Calculated properties

formula & space group & case & expt. & theory & remark & result \\
\hline
C$_3$GaNSn$_3$ & Pm & - & - & SevenNet-0 (machine-learned potential) & - & lowest Γ-point phonon frequency excluding acoustic modes (imaginary reported as negative) 91.37 cm⁻¹ \\
O$_2$RbTl & R$\bar{3}$m & - & - & HSE06@PBE & - & calculated electronic band gap 2.04 eV \\
PbRh$_4$Si$_3$Y$_4$ & I4mm & - & - & OFR2 & doubtful: it includes the strain energy of another functional's geometry & formation energy -0.88 eV/atom \\
Br$_4$PbSr & P2/m & - & - & rVV10 & - & max. Γ phonon freq. (computed cell) 157.4 cm⁻¹ \\
copper(I) selenide & C2/m & - & Cu2Se (phase not stated): density 6.75 g/cm³ (303 K) & rVV10 & - & theoretical density 6.678 g/cm3; average nearest-neighbor distance ⟨d$_{NN}$⟩ 2.475 angstrom; a 7.686 angstrom; b 3.880 angstrom; ∠(a, c) of the conventional cell 98.77 °; average distance from the Se site to its 6 nearest neighbors 2.577 angstrom \\
Al$_3$CuRh & I4mm & on the lattice of AgCuAl3 & - & DFT (PBEsol) & - & average nearest-neighbor distance ⟨d$_{NN}$⟩ 2.640 angstrom; average distance from the Rh site to its 12 nearest neighbors 2.670 angstrom \\
BaZnGa2Ge & I-4m2 & - & - & r2SCAN+rVV10 & - & ρ$_0$ × λ (∥ c) 39.33 10⁻¹⁶ Ω m² \\
BaHLiS & P4/nmm & - & - & DFT (PBEsol) & - & formation energy -1.19 eV/atom \\
MgBeGeSiAs4 & I-4 & on the lattice of MnBeGeSiAs4 & - & HSE03 & - & calculated electronic band gap 1.32 eV \\
Ge$_6$HfTaTi & P2 & at 3 GPa & - & r2SCAN meta-GGA & - & calculated electronic band gap 0.00 eV \\
NaAlSnTe2Se2 & C2 & - & - & DFT (PBEsol) & - & orientationally averaged effective hole mass (harmonic average) 0.409 m₀; G$_{VRH}$ 7.65 GPa; Young's modulus (Voigt–Reuss–Hill average) 20.01 GPa; max. Γ phonon freq. (computed cell) 373.1 cm⁻¹; enthalpy of mixing ΔH$_{mix}$ from the I$\bar{4}$ end members NaAlSnSe$_4$ and NaAlSnTe$_4$ -1.727 meV/atom; Poisson's ratio ν$_H$ in the Hill approximation 0.308 \\
Al$_2$Ga$_3$Ru & R$\bar{3}$m & - & - & HSE12 & - & DOS within ~0.2 eV of E$_F$ 0.355 states/eV per atom \\
MgNZr$_3$ & Pmmm & -3.6% uniaxial strain along [100], other dimensions held & - & r2SCAN meta-GGA & - & DOS within ~0.2 eV of E$_F$ 0.587 states/eV per atom; elastic strain energy 17.51 meV/atom; applied uniaxial stress (σ > 0 for tension) -7.948 GPa \\
Ru$_3$Ta$_5$ & Cmmm & - & - & WC & - & calculated electronic band gap 0.00 eV \\
GaLiSSe & I2$_1$2$_1$2$_1$ & -2% biaxial strain in the (010) plane & - & r2SCAN meta-GGA & - & volume 21.1 Å3/atom \\
Ca$_3$O$_5$Pb & P$\bar{4}$3m & - & - & MACE-MPA-0 (machine-learned potential) & - & volume 16.8 Å3/atom \\
AsGa$_2$In$_4$N$_5$ & P3m1 & - & - & DFT (PBEsol) & - & formation energy 0.01 eV/atom \\
NiAs-type barium oxide & P6$_3$/mmc & +2% biaxial strain in the (10-10) plane, other dimensions held & - & rigid-ion Morse (force field) & - & elastic strain energy 6.888 meV/atom; ⟨σ$_∥$⟩ (tension positive) 2.528 GPa \\
S$_3$Sn$_4$Te & C2/m & - & - & DFT (PBEsol) & without LO-TO splitting & highest phonon wavenumber at q = 0 (without LO–TO splitting) 196 cm⁻¹ \\
Co$_3$RhZn$_4$ & P4/mmm & - & - & PET-OMat-S (machine-learned potential) & - & volume 12.5 Å3/atom \\
MgPt$_2$Y & Fm$\bar{3}$m & - & - & PET-MAD-S 1.6 (machine-learned potential) & - & lowest Γ-point phonon frequency excluding acoustic modes (imaginary reported as negative) 62.47 cm⁻¹ \\
GeSi$_{11}$ & Pmm2 & - & - & PET-OMAD-S (machine-learned potential) & - & bulk modulus B$_0$ 86 GPa \\
MgIr2In & P4/mmm & - & - & TPSS & - & volume 15.9 Å3/atom \\
AuIn$_4$Sb$_5$ & Imm2 & on the lattice of In4GaSb5 & - & PET-OMAD-S (machine-learned potential) & without LO-TO splitting & highest phonon wavenumber at q = 0 (without LO–TO splitting) 173 cm⁻¹ \\
AlGa$_3$O$_{10}$Zn$_4$ & Fmm2 & - & - & TASK & - & calculated electronic band gap 2.39 eV \\
Al$_2$BLaOs$_2$ & P4/mmm & - & - & optB88-vdW & - & volume 17.0 Å3/atom \\
TiRh2Sn & I4/mmm & - & - & AM05 & - & DOS within ~0.2 eV of E$_F$ 0.590 states/eV per atom; Fermi-surface average of v$_F$ 2.466 10⁵ m/s \\
AsAu$_2$CuSe$_4$ & I$\bar{4}$2m & - & - & r2SCAN meta-GGA & - & theoretical density 7.287 g/cm3; average nearest-neighbor distance ⟨d$_{NN}$⟩ 2.455 angstrom; a 5.658 angstrom; cell length c 12.08 angstrom; average distance d$_{avg}$ from Cu to the 4 nearest atoms 2.403 angstrom; average distance d$_{avg}$ from Au to the 4 nearest atoms 2.570 angstrom \\
MnNi$_7$ & Fm$\bar{3}$m & - & - & OFR2 & doubtful: it includes the strain energy of another functional's geometry & formation energy -0.06 eV/atom \\
antiperovskite Ca$_3$NSb & - & - & - & DFT-LDA & - & calculated electronic band gap 0.23 eV \\
AgRhVW & Pmmm & - & - & DFT (PBEsol) & without LO-TO splitting & highest phonon wavenumber at q = 0 (without LO–TO splitting) 249 cm⁻¹ \\
Ge$_2$MoSb$_2$Zr & P4mm & - & - & r2SCAN meta-GGA & - & theoretical density 8.164 g/cm3; average nearest-neighbor distance ⟨d$_{NN}$⟩ 2.779 angstrom; a 3.751 angstrom; cell length c 8.327 angstrom; average distance from the Mo site to its 9 nearest neighbors 2.823 angstrom \\